First-principles data

When HfZrO$_4$ (P4/mmm) (in the unit cell of ZrTiO$_4$) is calculated with LDA (remark: doubtful), the hole conductivity effective mass (directional harmonic mean) is 0.691 m_0. We ran PBE+D3(BJ) on SnSi$_5$C$_6$ (R3) and found that its hole conductivity effective mass (directional harmonic mean) is 0.653 m_0. We ran GFN1-xTB (tight binding) on β-Si$_3$N$_4$ (P6$_3$/m) (biaxial ε$_∥$ = +1%, (10-10) plane) and found that its hole conductivity effective mass (directional harmonic mean) is 1.694 m_0, its strain energy E$_s$ is 2.417 meV/atom and its average in-plane stress (tensile positive) is 3.386 GPa. We ran GGA-PBE on InFe3O6 (R3) and found that its hole conductivity effective mass (directional harmonic mean) is 1.768 m_0 and its highest spin magnetic moment among all atomic sites is 3.716 μB. We ran GFN1-xTB (tight binding) on a sheet of PtSe2 (+2.4% uniaxial strain in its plane, at right angles to a shortest lattice vector, other dimensions held) and found that its hole conductivity effective mass (directional harmonic mean) is 2.003 m_0, its strain energy E$_s$ is 3.742 meV/atom and its 2D uniaxial stress σ (positive in tension) is 1.248 N/m. When SnGeF$_8$ (C2/m) is calculated with LDA, the hole conductivity effective mass (directional harmonic mean) is 3.100 m_0. We ran GGA-PBE on Ge$_5$SiN$_8$ (R-3m) (biaxial ε$_∥$ = +1.5%, (0001) plane) and found that its hole conductivity effective mass (directional harmonic mean) is 0.780 m_0, its strain energy E$_s$ is 7.200 meV/atom and its average in-plane stress (tensile positive) is 7.878 GPa. When Sc$_2$Ge$_2$Te$_5$ (P-3m1) is calculated with rev-vdW-DF2, the hole conductivity effective mass (directional harmonic mean) is 0.682 m_0.